Simulation summary

Task: estimate the harmonic transition-state theory on r2SCAN+rVV10//rev-vdW-DF2 result for CH3CH2CH2CH(a) → CH3CH2CH2C(a) + H(a) on the Rh(111) facet (remark: the same calculation in rev-vdW-DF2 missed its lab check on barriers; the slab's lower magnetic state isn't used).
Answer: log₁₀ of the forward rate constant kf (s⁻¹) at 200 °C 13.0, log₁₀ of the forward rate constant kf (s⁻¹) at 300 °C 13.1, log₁₀ of the forward rate constant kf (s⁻¹) at 400 °C 13.1 and log10 of the reverse rate coefficient in s⁻¹ per surface site at 300 °C, for unit coverages of the reacting species 5.2

Task: estimate the PBEsol result for intermetallic Au2HfAl (Fm-3m) (r2SCAN-optimized geometry) (remark: the lattice has imaginary phonons at 295 K in one or more functionals).
Answer: areal ballistic conductance for transport normal to the (001) plane 0.528 ×10¹⁵ S/m², areal ballistic conductance for transport normal to the (110) plane 0.556 ×10¹⁵ S/m² and areal ballistic conductance for transport normal to the (111) plane 0.588 ×10¹⁵ S/m²

Task: estimate the HSE06 ΔSCF on r2SCAN geometries result for an O atom (neighbours Ga at 1.89 Å (which has 3 O), Zn at 1.99 Å (4 O), Zn at 2.01 Å (4 O), Ga at 2.34 Å (5 O); 1.63 Å from the defect) at an O vacancy holding one H (charge -1; as H on metal; the missing O was bonded to 2 Ga and 2 Zn; nearest metals Zn at 2.0 Å, Ga at 2.0 Å, Zn at 2.0 Å, Ga at 2.4 Å and Zn at 3.3 Å) in a-InGaZnO4 (remark: not checked against measurements; a learned potential made the glass; metals trap two of the electrons, and in HSE06 such forms are almost never as stable as charge +1; without the cell's charged background, about 0.2 eV higher per unit of positive charge).
Answer: ΔEB(O 1s) with respect to the pristine-film O average -0.68 eV

Task: estimate the r2SCAN+rVV10 result for a vacuum-separated ZrO2 (111) slab containing 5 cation planes and constructed from the nonpolar orthorhombic structure (space group Pbcn) (hkl in the 5.0 × 5.6 × 5.2 Å cell setting, 4 H2O/48 Å² adsorbed on each face) (remark: not checked against measurements; the Pbcn crystal isn't quite a minimum).
Answer: surface stress fxx (x along the 7.22 Å cell edge, tensile > 0) 0.43 N/m, surface stress perpendicular to the 7.22 Å cell edge (tensile positive) 0.37 N/m and shear surface stress abs(f12) (axis 1 along the 7.22 Å lattice vector) 0.17 N/m

Q: What does transition-state theory on rev-vdW-DF2//r2SCAN+rVV10 give for MoO2Cl2 adsorbed on a full inhibitor layer of 2,2,6,6-tetramethyl-3,5-heptanedione (enol) (bound by Hthd + OH* → C11H19O2* + H2O; 1.8 per nm²), less one molecule per cell, on amorphous Al2O3 with 7.2 OH per 100 Å² of surface (1.11 nm² supercell, gas pressure 10 Pa) (remark: not checked against measurements; one patch of a glass that a learned potential made; the slab has a lower form; with estimated vibrations)?
A: The lg θeq for molecular adsorption at 400 °C, with no reactions considered is -2.6.

Q: What does HSE06 (relaxed in HSE06) give for interstitial O in amorphous In-Ga-O with an In/Ga atomic ratio of 1/2 (mean across sites) (remark: a learned potential made the glass; not checked against measurements, and a related check on crystals missed)?
A: The correlation energy U is -0.71 eV.

Task: estimate the PBEsol + defect scattering theory result for off-center substitutional H at the Si site in tungsten disilicide (I4/mmm) (remark: not checked against measurements; only the initial slope, as a whole at.% may add far less; may not be converged with the cell's size).
Answer: Tr(Δρ0)/(3c) (c → 0) 81.8 μΩ cm per at.%

Task: estimate the ωB97X-D3(BJ) result for the gas-phase oxidative addition of H2 to [Ir(acac)(cod)] to give [IrH2(acac)(cod)] (acac: acetylacetonate, cod: 1,5-cyclooctadiene).
Answer: Hirshfeld atomic charge q(Ir) in the product 0.21 e

Task: estimate the HSE06 result for diffusion of interstitial N in gallium phosphide (path: the lowest for long-range travel, charge -1) (remark: not checked against measurements).
Answer: migration barrier 2.07 eV, migration volume (positive if pressure raises the barrier) 1.0 Å^3, biaxial strain sensitivity of the activation energy for migration, (001) plane, tension positive, signed minimum over orientations -27 meV/%, biaxial strain sensitivity of the activation energy for migration, (001) plane, tension positive, signed maximum over orientations 35 meV/%, lowest (signed) strain coefficient of the migration energy among orientations, under uniaxial tension along [110] -21 meV/% and maximum strain derivative of the migration barrier over orientations, uniaxial stress along [110] (tensile strain positive) 55 meV/%

Q: What does HSE06 on r2SCAN geometries give for a Ga atom (bonded to 4 O at 1.83 to 1.90 Å) in non-crystalline In–Ga–Zn oxide with [In]:[Ga]:[Zn] = 1:3:6 (defect-free, melt-quenched sample 4) (remark: such values missed their lab check; a learned potential made the glass)?
A: The C_Q(⁷¹Ga) is 18.3 MHz.

Q: What does LDA on r2SCAN geometries give for 1/2[1-11](110) slip in intermetallic IrAl (Pm-3m) (in-plane biaxial strain of −2% (negative = compressive)) (remark: not checked against measurements)?
A: The GSFE at full slip (normal relaxation only) is 1223 mJ/m².

Task: estimate the ωB97M-V/SMD//B3LYP-D4 with 12 explicit outer waters result for the loss of H⁺ from [Pd(NO3)(H2O)3]⁺ to give [Pd(NO3)(OH)(H2O)2] in water (ligand, in any protonation state: nitrate) (remark: this method missed its lab check; the method's mean absolute error on like measurements is 1.6 log units).
Answer: pKa value at 25 °C 5.1 and standard reaction free energy ΔG° at 25 °C 29.1 kJ/mol

Q: What does r2SCAN+rVV10 give for wurtzite GaN with 8.33% In on the cation sublattice ((0001) film, -2% biaxial strain, one Ga44In4N48 SQS, single-domain) (remark: this method missed its lab check)?
A: The effective thin-film piezoelectric coefficient d33,f (substrate-clamped, along the surface normal) is 1.47 pm/V.

Q: What does ωB97M-V//ωB97X-D3(BJ) give for the gas-phase electron-impact dissociative ionization As(NH2)3 + e⁻ → NH2⁺ + As(NH2)2 + 2e⁻ (remark: not checked against measurements)?
A: The thermodynamic threshold energy at 0 K is 14.10 eV.

Task: estimate the PW6B95-D3(BJ)//ωB97X-D3(BJ) result for the TaI5···SiF2 reactant complex on the gas-phase insertion pathway to Ta(SiF2I)I4 (spin singlet) (remark: not checked against measurements).
Answer: ΔH(298 K) relative to separated reactants -45.2 kJ/mol

Q: What does PBEsol give for wurtzite GaN with 16.7% Gd on the cation sublattice ((0001) film, -2% biaxial strain, one Ga40Gd8N48 SQS, single-domain) (remark: not checked against measurements)?
A: The C11 is 288 GPa, the C12 is 144 GPa, the C13 is 116 GPa, the C33 is 304 GPa and the C44 is 62 GPa.

Task: estimate the LAK on r2SCAN geometries result for an O atom (bonded to 2 In and 2 Zn; 3.49 Å from the defect) at interstitial H (charge +1; as a hydroxyl; nearest metals Zn at 2.2 Å, Zn at 2.3 Å, Zn at 2.4 Å, In at 2.8 Å and In at 2.9 Å) in amorphous In-Ga-Zn oxide (In:Ga:Zn = 5:1:6) (remark: such values missed their lab check; a learned potential made the glass).
Answer: ¹⁷O quadrupolar coupling constant C_Q -2.49 MHz

Task: estimate the r2SCAN-D4//ωB97X-D3(BJ) result for the gas-phase reaction MoO2Cl2 + H2O2 → MoO2(OOH)Cl + HCl (remark: the same calculation in ωB97M-V missed its lab check on activation energies).
Answer: Δ‡H at 298 K (singlet PES, referenced to separated reactants) 22.0 kJ/mol

Task: estimate the r2SCAN+rVV10 result for the reaction Si-CH3 + HCl → Si-Cl + CH4 of one molecule with one Si-CH3 bond in organosilicate glass (SiCOH) with two methyl groups to three Si (modelled as Si27C18O45H54) (at one 1.84 Å bond picked as typical, with the attacked Si bonded to 3 O and 1 C, and the leaving C to 3 H and 1 Si at angles of 107°, 112° and 113° to the bond, with the molecule beside it, before it reacts) (remark: the glass is a bond-switching model).
Answer: Bader charge on Si at the site of attack 3.16 e, Bader charge q(C) of the leaving atom -0.78 e, net Bader charge on the reacting molecule's Cl -0.36 e and atoms-in-molecules (AIM) net charge of the transferred hydrogen 0.34 e

Q: What does DD-PBE0 on HSE06 geometries give for Ge on Ga's site next to a vacancy of Ga in β-Ga2O3 (C2/m) (charge -1, spin 1/2, on the Ga site with 4 O at a mean 1.84 Å and the Ga site with 4 O at a mean 1.84 Å, about Cs symmetry) (remark: this charge is never the stable one)?
A: The total spin population on the Ga atoms is -0.01 electrons, the total spin population on the Ge atoms is 0.00 electrons and the total spin population on the O atoms is 1.02 electrons.

Q: What does r2SCAN give for a Ga atom (bonded to 5 O; to 4 O without the defect; 3.49 Å from the defect) at an O vacancy (charge +2; the missing O was bonded to 3 Ga; nearest metals Ga at 1.8 Å, Ga at 2.1 Å, Ga at 2.3 Å, In at 2.8 Å and Ga at 3.3 Å) in non-crystalline In–Ga–Zn oxide with [In]:[Ga]:[Zn] = 1:4:1 (remark: not checked against measurements; a learned potential made the glass; includes a lasting rearrangement of the glass; without the cell's charged background, about 0.2 eV higher per unit of positive charge; with the core hole its sign may differ)?
A: The initial-state Ga 1s core-level binding energy shift relative to the Ga average in the defect-free film is -0.12 eV and the change in the atom's initial-state Ga 1s binding energy on introducing the defect is 0.16 eV.

Task: estimate the HSE06 result for wurtzite AlN with Y on 25% of the cation sites, with the dopants confined to every second basal plane (stress-free, Al36Y12N48 cell) (remark: the same calculation in r2SCAN+rVV10 missed its lab check).
Answer: electromechanical coupling coefficient k_t² 7.9 %

Task: estimate the PBE0-D3(BJ)//ωB97X-D3(BJ) result for gaseous Rh(OMe) (name: methoxorhodium) (remark: the singlet is spin-contaminated, so the true gap may differ much).
Answer: singlet–triplet electronic energy gap (ES − ET) 0.23 eV

Q: What does BEEF-vdW on rev-vdW-DF2 geometries give for an ordered monolayer of the thiol C8H18S (R-SH → RS* + ½ H2, R = octyl) on bare Au(111) surface (molecules packed at 3.92 per nm², 2 to a cell) (remark: not checked against measurements; without the herringbone reconstruction)?
A: The work function of the bare surface is 5.39 eV.

Task: estimate the rev-vdW-DF2 with HSE06 band edges result for the Ru_i defect in aluminum nitride (Δμi = 0 for all elements, relative to the elemental phases) (remark: a lower state may be missing; an unsure finite-size correction; not checked against measurements).
Answer: midgap formation energy 7.98 eV and thermodynamically stable charge state at EF = E_VBM + Eg/2 2 e

Task: estimate the HSE06 + one-dimensional multiphonon theory result for Pb on Si's site in alpha-quartz SiO2 (P3221) (net spin 0 μB at charge 0 and 1 μB at charge -1) (remark: depends on where the coupling is taken; such values missed their lab check badly, and real capture can be far faster).
Answer: direct MPE electron capture cross section at 300 K (initial charge 0) 2.9e-20 cm², direct MPE electron capture cross section at 150 K (initial charge 0) 1.5e-20 cm², direct MPE electron capture cross section at 450 K (initial charge 0) 6.8e-20 cm², direct multiphonon electron capture coefficient at 300 K for the defect in charge state 0 4.9e-13 cm³/s and Ea of the electron capture cross section around 300 K, defect initially in charge state 0 0.04 eV

Q: What does r2SCAN give for an H atom (neighbours Ga at 1.55 Å (which has 3 O); nearest O at 2.58 and 2.84 Å) at an O vacancy holding one H (charge 0; as H on metal; the missing O was bonded to 3 Ga; nearest metals Ga at 1.7 Å, Ga at 2.0 Å, Ga at 2.1 Å, Ga at 3.4 Å and Ga at 3.6 Å) in amorphous In-Ga-Zn oxide (In:Ga:Zn = 1:3:2) (remark: not checked against measurements; a learned potential made the glass; this form is never the stable one in HSE06)?
A: The isotropic hyperfine constant A_iso of ¹H is 66 MHz, the weakest principal hyperfine coupling to the hydrogen-1 nucleus is 59.3 MHz, the intermediate-magnitude principal value of the ¹H hyperfine tensor is 59.6 MHz and the ¹H hyperfine interaction along the principal axis of strongest coupling is 79.0 MHz.

Q: What does LDA give for Sb/N co-substituted anatase TiO2 with 1 Sb on the Ti sublattice and 1 N on the O sublattice per 8 f.u. (stress-free monoclinic cell (Cm), most stable ordering examined, axes of the anatase prototype with a ≤ b, constant-strain values for one domain at 0 K) (remark: the same calculation in r2SCAN+rVV10 missed its lab check)?
A: The differential permittivity along a averaged over fields from −1 to +1 MV/cm is 43.5, the Pa(1 MV/cm) − Pa(0) is 3.77 μC/cm² and the Wst (1 MV/cm, E ∥ a) is 1.87 J/cm³.

Q: What does r2SCAN give for C54 TiSi2(001) under a thin melt-quenched Al2O3 layer (layer of 51 atoms per nm², mean of 2 samples, 157 Å² surface cell, with a the shortest axis and c the longest) (remark: a learned potential made the layer; the bare face reconstructs in this cell)?
A: The mean length of the Si–Al bonds joining the added atoms to the substrate is 2.62 Å, the mean length of the Si–O bonds joining the added atoms to the substrate is 1.73 Å, the mean length of the Ti–Al bonds joining the added atoms to the substrate is 2.95 Å and the mean length of the Ti–O bonds joining the added atoms to the substrate is 2.02 Å.

Q: What does r2SCAN give for H at an interstitial site in amorphous In-Ga-Zn oxide (In:Ga:Zn = 3:1:2 at. ratio) (charge -1, H bonded to an O whose In neighbours lie at 2.17 and 2.19 Å, next O at 2.01 Å from the H) (remark: a learned potential made the glass; this method's wavenumbers just missed their lab check)?
A: The harmonic ν(O-H) is 3437 cm⁻¹, the O–H bond length is 0.981 Å and the Bader net charge on hydrogen is 0.59 e.

Task: estimate the HSE06 on r2SCAN geometries result for an O atom (bonded to 1 In, 1 Ga and 1 Zn at 1.84 to 2.07 Å) in non-crystalline In–Ga–Zn oxide with [In]:[Ga]:[Zn] = 2:1:1 (defect-free, melt-quenched sample 1) (remark: such values missed their lab check; a learned potential made the glass).
Answer: ¹⁷O quadrupolar coupling constant C_Q 5.15 MHz

Q: What does LAK on r2SCAN geometries give for an H atom (neighbours Zn at 1.71 Å (which has 3 O), In at 1.98 Å (5 O); nearest O at 2.46 and 2.57 Å) at interstitial H (charge 0; as H on metal; nearest metals Zn at 1.7 Å, In at 2.0 Å, Zn at 2.7 Å, In at 2.8 Å and Zn at 3.2 Å) in amorphous In-Ga-Zn oxide (In:Ga:Zn = 1:1:4) (remark: a learned potential made the glass; the structure isn't a minimum in HSE06; this form is never the stable one in HSE06)?
A: The isotropic hyperfine constant A_iso of ¹H is 368 MHz, the weakest principal hyperfine coupling to the hydrogen-1 nucleus is 367 MHz, the intermediate-magnitude principal value of the ¹H hyperfine tensor is 368 MHz and the ¹H hyperfine interaction along the principal axis of strongest coupling is 369 MHz.